We ran RPA, on RPBE's structures on the (001) Mg3Pd3Zn2 surface in Immm and found that its ΔE_ads of OH at the RPA level is -1.12 eV, its E_ads(O) from the RPA is -0.87 eV and its atomic oxygen adsorption energy minus OH adsorption energy within the random-phase approximation (RPA) is 0.25 eV.

When the (110) PtGeSb surface in P2/m is calculated with RPA, on RPBE's structures, the ΔE_ads of OH at the RPA level is -0.22 eV, the E_ads(O) from the RPA is 0.01 eV and the atomic oxygen adsorption energy minus OH adsorption energy within the random-phase approximation (RPA) is 0.23 eV.